DFT results

Q: What does rev-vdW-DF2 give for atomic H adlayer on Al-terminated NiAl(100) (1.0 nm² cell)?
A: The WF at 23.1 per nm² is 5.91 eV and the q_Bader per adsorbate (average, 23.1 nm⁻²) is -0.62 e.

Q: What does RPBE//r2SCAN+rVV10 give for Mo(110) slab, initially bare, with S surface coverage of 7.2 atoms per square nanometre (0.84 nm² cell) (remark: r2SCAN+rVV10 missed its lab check on level shifts)?
A: The work function is 4.93 eV and the ΔΦ relative to the unmodified surface is 0.55 eV.

Q: What does rev-vdW-DF2 give for an adlayer of SiH3 on Si-terminated C54-TiSi2(111) (1.36 nm² cell) (remark: the surface itself rearranges; lies above a mixture of thinner and denser layers in rev-vdW-DF2)?
A: The WF at 7.3 per nm² is 4.49 eV and the q_Bader per adsorbate (average, 7.3 nm⁻²) is -0.15 e.

Q: What does RPBE on rescaled r2SCAN geometries give for a free-standing 1.01 nm thick (0001) film of TaN [P-6m2] (7 atomic layers, both faces Ta-terminated) (remark: this method missed its lab check on elements' work functions)?
A: The work function is 4.93 eV.

Task: estimate the rev-vdW-DF2 result for the CO* adlayer on Sc–Si-terminated ScSi(010) (axis lengths c < a < b) (1.16 nm² cell) (remark: the surface itself rearranges; at best metastable in rev-vdW-DF2; the program warned about an electronic state; may be far too high, as forms that rebuild the surface were set aside).
Answer: WF at 14.6 per nm² 4.33 eV and q_Bader per adsorbate (average, 14.6 nm⁻²) -1.14 e

Q: What does rev-vdW-DF2 give for atomic I adlayer on Al-terminated RuAl(100) (1.07 nm² cell)?
A: The WF at 0.9 per nm² is 4.23 eV, the q_Bader per adsorbate (average, 0.9 nm⁻²) is -0.78 e, the WF at 1.9 per nm² is 4.36 eV, the q_Bader per adsorbate (average, 1.9 nm⁻²) is -0.74 e, the WF at 2.8 per nm² is 4.62 eV and the q_Bader per adsorbate (average, 2.8 nm⁻²) is -0.73 e.

Q: What does r2SCAN give for a free-standing 0.57 nm diameter [111] nanowire of Cu [Fm-3m] (14 atoms per repeat) (remark: this method missed its lab check on elements' work functions)?
A: The work function is 4.21 eV.

Q: What does r2SCAN give for a free-standing 1.35 nm thick (11-20) film of Ru [P63/mmc] (10 atomic layers) (remark: this method missed its lab check on elements' work functions; magnetic here, unlike the bulk, perhaps spuriously)?
A: The work function is 4.39 eV.

Q: What does rev-vdW-DF2 give for an adlayer of CHC on the Si-terminated (110) surface of Mo5Si3 (1.01 nm² cell) (remark: the surface itself rearranges; lies above a mixture of thinner and denser layers in rev-vdW-DF2)?
A: The WF at 6.0 per nm² is 4.05 eV and the q_Bader per adsorbate (average, 6.0 nm⁻²) is -1.38 e.

Q: What does rev-vdW-DF2 give for an adlayer of MoCp on Si-terminated Mo3Si(110) (2.03 nm² cell) (remark: a forced packing, past saturation)?
A: The WF at 4.4 per nm² is 3.53 eV, the q_Bader per adsorbate (average, 4.4 nm⁻²) is 0.11 e, the WF at 5.9 per nm² is 3.67 eV and the q_Bader per adsorbate (average, 5.9 nm⁻²) is 0.07 e.

Task: estimate the rev-vdW-DF2 result for an adlayer of EtCp on Ni-terminated δ-Ni2Si(100) (axes b < a < c) (1.57 nm² cell) (remark: lies above a mixture of thinner and denser layers in rev-vdW-DF2).
Answer: WF at 3.2 per nm² 4.12 eV and q_Bader per adsorbate (average, 3.2 nm⁻²) -0.35 e

Task: estimate the rev-vdW-DF2 result for surface-bound CH2CHCH2 on the mixed Co/Si-terminated (100) plane of CoSi (1.17 nm² cell) (remark: lies above a mixture of thinner and denser layers in rev-vdW-DF2).
Answer: WF at 6.0 per nm² 4.32 eV and q_Bader per adsorbate (average, 6.0 nm⁻²) -0.55 e

Task: estimate the r2SCAN+rVV10 result for single Zn atom on suspended graphene with a hexavacancy (one C6 ring missing) whose 6 rim atoms are each saturated with one H (where it lands, in a periodic sheet of 72 atoms).
Answer: Φ (atom side) 4.22 eV

Task: estimate the r2SCAN result for an unsupported nanowire of diameter 0.82 nm with its axis along [110], made of tungsten disilicide [No. 139] (18 atoms per repeat, as W6Si12) (remark: this method missed its lab check on elements' work functions; partly reconstructed from the ideal cut).
Answer: work function 4.67 eV

Q: What does RPBE on rescaled r2SCAN geometries give for an unsupported nanowire of diameter 1.56 nm with its axis along [0001], made of molybdenum phosphide [No. 187] (42 atoms per repeat, as Mo21P21) (remark: this method missed its lab check on elements' work functions)?
A: The work function is 4.40 eV.

Task: estimate the r2SCAN+rVV10 result for a single Cd adatom on suspended graphene with a tetravacancy made by removing one C atom and its three neighbours, each of its 6 edge atoms terminated by one H (where it lands, in a periodic sheet of 74 atoms).
Answer: Φ (atom side) 4.30 eV